* cubic CaSiO3 perovskite in Pm-3m, +3% biaxial strain in the (110) plane: CHGNet 0.3.0+D3(BJ) (machine-learned potential) lowest optical phonon frequency at Γ (imaginary shown as negative) 133.9 cm-1
* Ti2HfGeO8 in Cmmm: DFT (PBEsol) lowest optical phonon frequency at Γ (imaginary shown as negative) -54.67 cm-1
* Pd5CdAs in P4/mmm: HSEsol lowest optical phonon frequency at Γ (imaginary shown as negative) 87.53 cm-1
* Na4RaP2 in R-3m, -2% uniaxial strain along [1-100]: hybrid DFT (HSE06) lowest optical phonon frequency at Γ (imaginary shown as negative) 54.85 cm-1